Calculated properties

compound & symmetry & system & method & result \\
\hline
CuO & P42/mmc & +3% biaxial strain in the (100) plane & PBEsol+DMFT & maximum dynamically screened moment of a d shell in the paramagnetic state 0.861 μB; largest instantaneous d-shell magnetic moment 0.952 μB \\
Ni$_2$CuGa$_3$ & P$\bar{3}$m1, No. 164 & - & PBEsol+DMFT & maximum dynamically screened moment of a d shell in the paramagnetic state 0.034 μB; largest instantaneous d-shell magnetic moment 0.947 μB; quasiparticle mass enhancement 1.133 \\
Ta$_3$TiV$_2$N$_6$ & P$\bar{6}$, No. 174 & - & PBEsol+DMFT & maximum dynamically screened moment of a d shell in the paramagnetic state 0.131 μB; largest instantaneous d-shell magnetic moment 1.708 μB; quasiparticle mass enhancement 1.145 \\
W$_3$VSe$_4$Te$_4$ & Pmm2, No. 25 & - & PBEsol+DMFT & maximum dynamically screened moment of a d shell in the paramagnetic state 0.460 μB; largest instantaneous d-shell magnetic moment 1.895 μB; quasiparticle mass enhancement 1.325 \\
YIrCoSi$_2$ & I$\bar{4}$m2, No. 119 & - & PBEsol+DMFT & maximum dynamically screened moment of a d shell in the paramagnetic state 0.120 μB; largest instantaneous d-shell magnetic moment 1.381 μB; quasiparticle mass enhancement 1.131 \\
HfMoB2 & Amm2 & on the lattice of TaMoB2 & PBEsol+DMFT & maximum dynamically screened moment of a d shell in the paramagnetic state 0.014 μB; largest instantaneous d-shell magnetic moment 1.700 μB; quasiparticle mass enhancement 1.053 \\
Nb$_2$C & P$\bar{3}$m1, No. 164 & ε_[0001] = -1.2%, uniaxial & PBEsol+DMFT & maximum dynamically screened moment of a d shell in the paramagnetic state 0.000 μB; largest instantaneous d-shell magnetic moment 1.682 μB; quasiparticle mass enhancement 1.076 \\
Ti$_3$S$_5$Se & Cm, No. 8 & - & PBEsol+DMFT & maximum dynamically screened moment of a d shell in the paramagnetic state 0.000 μB; largest instantaneous d-shell magnetic moment 1.456 μB; quasiparticle mass enhancement 1.021 \\